Calculated properties

A boron–oxygen defect pair (B_Ge–O_i) in diamond-cubic germanium (at the measured lattice, charge -1, atom: Ge with 1 O at 1.79 Å and 3 Ge at 2.43 Å, 1.8 Å from the defect) was studied in r2SCAN ΔSCF (remark: such values missed their lab check; one k-point can split like atoms by about 0.3 eV), where its initial-state Ge 2p binding-energy shift with respect to the pristine crystal equals -0.07 eV and its final-state contribution to the Ge 2p core-level shift relative to the perfect crystal equals 0.25 eV.
An O atom (bonded to 1 In and 2 Ga at 1.85 to 2.21 Å) in In-Ga-O in the amorphous phase (In:Ga at. ratio 2:1) (pristine, quenched model 1) was studied in r2SCAN with semicore states (remark: such values missed their lab check; a learned potential made the glass), where its ¹⁷O quadrupole coupling C_Q (eQV_zz/h) equals 5.56 MHz.
Silicon on the oxygen site in wurtzite beryllia (P6_3mc) was studied in DD-RSH-CAM (remark: not converged with the cell's size; an unsure finite-size correction; the host's gap may be too wide), where its (4+/6+) level relative to the valence band maximum equals 3.58 eV and its (4+/6+) level's depth below the conduction band minimum equals 8.09 eV.
Within CCSD(T)//ωB97X-D3(BJ), the gas-phase dissociative ionization e⁻ + SnMe2I2 → SnMe2I⁺ + I + 2 e⁻ (remark: not checked against measurements) is found to have a 0 K thermochemical limit for the reaction of 9.59 eV.